First-principles data

r²SCAN+rVV10 predicts that a 3-atom W cluster on bare bixbyite In2O3(111) (energetically lowest form found, including reactive binding to the surface) (remark: may include a change of the surface itself; it reacts with the surface, and a lower structure may well be missing) has a shortest W-W distance within the cluster of 2.52 Å, a shortest distance to a surface O atom of 1.70 Å, a net Bader charge on the cluster of 4.10 e, a net Hirshfeld spin moment on the cluster of 0.0 μB and an adhesion energy against the free cluster frozen in this shape (positive if bound) of 15.53 eV.
r²SCAN+rVV10 gives W_5 on α-cristobalite SiO2(101) with 4.9 Cl/nm² (lowest-energy 3D or upright configuration) a shortest W-W distance within the cluster of 2.30 Å, a shortest distance to a surface Cl atom of 2.56 Å, a net Bader charge on the cluster of 0.12 e, a net Hirshfeld spin moment on the cluster of 0.0 μB and an adhesion energy against the free cluster frozen in this shape (positive if bound) of 1.67 eV.
r²SCAN+rVV10 gives a supported cluster of 2 tungsten atoms on bare β-Si3N4(0001) (lowest-energy 3D or upright configuration) (remark: an atom lies within the surface; the surface is metastable, as it has a lower form) a shortest W-W distance within the cluster of 2.15 Å, a shortest distance to a surface N atom of 2.31 Å, a net Bader charge on the cluster of 2.30 e, a net Hirshfeld spin moment on the cluster of 0.0 μB and an adhesion energy against the free cluster frozen in this shape (positive if bound) of 9.38 eV.
r²SCAN+rVV10 predicts that W_2/F-TiN(111) (full F layer on the next N sites) (lowest-energy flat-lying configuration) (remark: an idealized termination; the flat form isn't level) has a shortest W-W distance within the cluster of 2.11 Å, a shortest distance to a surface F atom of 2.34 Å, a net Bader charge on the cluster of 0.34 e, a net Hirshfeld spin moment on the cluster of 0.4 μB and an adhesion energy against the free cluster frozen in this shape (positive if bound) of 0.51 eV.